{"compound": "MgCd2SSe2", "space_group": "P3m1", "method": "WC", "ΔE_f [eV per atom]": -0.8}
{"compound": "chalcopyrite cadmium silicon arsenide", "system": "+2% (100) biaxial strain, out-of-plane dimension fixed", "method": "HISS", "remark": "without LO-TO splitting", "highest phonon wavenumber at q = 0 (without LO–TO splitting) [cm^-1]": 392}